DFT results

Task: estimate the PBE+D3(BJ) result for NbSSe (P-6m2) (P-6m2 order with 5% unlike pairs).
Answer: ΔE_f -1.0 eV atom⁻¹

Task: estimate the r²SCAN result for PbSiGe2 (F-43m) (remark: doubtful: it includes the strain energy of another functional's geometry).
Answer: ΔE_f 0.2 eV atom⁻¹

Q: What does PET-OMat-S (machine-learned potential) give for GaBNP (P-6m2) (remark: doubtful: it includes the strain energy of another functional's geometry)?
A: The ΔE_f is 1.5 eV atom⁻¹.

Task: estimate the GGA-PBEsol result for SnSi4C5 (P3m1).
Answer: ΔE_f 0.1 eV atom⁻¹

Q: What does SevenNet-l3i5 (machine-learned potential) give for SrZrPd4Si4 (P4mm)?
A: The ΔE_f is -0.7 eV atom⁻¹.

Task: estimate the LAK result for SrCaCu2Se4 (P4/mmm) (remark: doubtful: it includes the strain energy of another functional's geometry).
Answer: ΔE_f -1.0 eV atom⁻¹

Task: estimate the PBE+U result for Gd2MnIn2Ga6 (P4/mmm).
Answer: ΔE_f -0.4 eV atom⁻¹

Q: What does rSCAN give for TiSiC2 (R3m)?
A: The ΔE_f is -0.2 eV atom⁻¹.

In experiments on YAlO3 (perovskite, Pnma), the formation enthalpy is -1813.4 kJ/mol, or -3.7589 eV/atom (298 K).
Q: What does GGA-PBE give for YAlO3 (I4/mcm)?
A: The ΔE_f is -3.2 eV atom⁻¹.

Experimentally, LiNbO3 (R3c) has a formation enthalpy of -1338 kJ/mol.
Task: estimate the GGA-PBE result for LiNbO3 (P4/mbm) (remark: doubtful: it includes the strain energy of another functional's geometry).
Answer: ΔE_f -2.4 eV atom⁻¹

Q: What does GGA-PBEsol give for SnSi5 (P3m1)?
A: The ΔE_f is 0.1 eV atom⁻¹.

Task: estimate the vdW-DF-cx result for Cu2Al3 (P-3m1) (remark: doubtful: it includes the strain energy of another functional's geometry).
Answer: ΔE_f -0.1 eV atom⁻¹

Q: What does PET-OMat-S (machine-learned potential) give for Co2Ni3CuAl6 (Cm)?
A: The ΔE_f is -0.6 eV atom⁻¹.

Task: estimate the GGA-PBEsol result for orthorhombic Bi2SiO5 (Cmc21) (remark: doubtful: it includes the strain energy of another functional's geometry).
Answer: ΔE_f -1.9 eV atom⁻¹

Q: What does LDA give for Co2GeSi (P21) (remark: doubtful: it includes the strain energy of another functional's geometry)?
A: The ΔE_f is -0.4 eV atom⁻¹.

Q: What does PBE+D2 give for Sc5Al3N8 (P2/m) (Pm order with 54% unlike pairs) (remark: doubtful: it includes the strain energy of another functional's geometry)?
A: The ΔE_f is -1.7 eV atom⁻¹.

Q: What does MACE-MPA-0 (machine-learned potential) give for TiPb2C3 (P3m1)?
A: The ΔE_f is 1.1 eV atom⁻¹.

Q: What does PW91 give for NiFe (R-3m) (remark: doubtful: it includes the strain energy of another functional's geometry)?
A: The ΔE_f is 0.0 eV atom⁻¹.

Q: What does LDA give for WMoS2Se2 (Pm) (remark: doubtful: it includes the strain energy of another functional's geometry)?
A: The ΔE_f is -0.9 eV atom⁻¹.

Q: What does PET-MAD-S 1.6 (machine-learned potential) give for MgSiAs2 (R-3m)?
A: The ΔE_f is -0.2 eV atom⁻¹.

Experiment gives SiO2 (cristobalite) a formation enthalpy of -909.5 kJ/mol (298 K, marked uncertain).
Task: estimate the AM05 result for SiO2 (P1).
Answer: ΔE_f -2.7 eV atom⁻¹

Q: What does SevenNet-l3i5 (machine-learned potential) give for MoWN2 (P-6)?
A: The ΔE_f is -0.2 eV atom⁻¹.

Q: What does PBEsol+D3 give for MgHgZnTe3 (Cm) (remark: doubtful: it includes the strain energy of another functional's geometry)?
A: The ΔE_f is -0.3 eV atom⁻¹.

Q: What does GGA-PBEsol give for Na2HgSn (F-43m)?
A: The ΔE_f is -0.2 eV atom⁻¹.

Q: What does r²SCAN give for Cd2SSe (R-3m) (remark: doubtful: it includes the strain energy of another functional's geometry)?
A: The ΔE_f is -0.7 eV atom⁻¹.

Experiment gives MoO2 (P21/c) a formation enthalpy of -588 kJ/mol (298 K).
Q: What does SCAN give for MoO2 (Fd-3m) (remark: doubtful: it includes the strain energy of another functional's geometry)?
A: The ΔE_f is -1.7 eV atom⁻¹.

Task: estimate the r²SCAN result for Pt2NCl (P-4m2).
Answer: ΔE_f 0.3 eV atom⁻¹

Q: What does PBEsol+D3 give for Ga6Al2SbAs7 (P3m1) (remark: doubtful: it includes the strain energy of another functional's geometry)?
A: The ΔE_f is -0.3 eV atom⁻¹.

In the lab, ZnSiO3 (phase not stated) shows a formation enthalpy of -1260 kJ/mol, or -2.612 eV/atom (298 K).
Q: What does GGA-PBE give for ZnSiO3 (R32)?
A: The ΔE_f is -2.0 eV atom⁻¹.

Task: estimate the GGA-PBE result for Ta3Cr3C4 (P3m1).
Answer: ΔE_f -0.2 eV atom⁻¹

Task: estimate the rVV10 result for AlBP2 (P3m1).
Answer: ΔE_f 0.0 eV atom⁻¹

Task: estimate the GGA-PBE result for D03 TaW3.
Answer: ΔE_f -0.1 eV atom⁻¹